Q: What does PET-OMAD-S (machine-learned potential) give for a 2D form of Ti3Se2 [I4/mmm] (thickness 1 layer) (remark: doubtful: it includes the strain energy of another functional's geometry)?
A: The E_f is -0.93 eV atom⁻¹.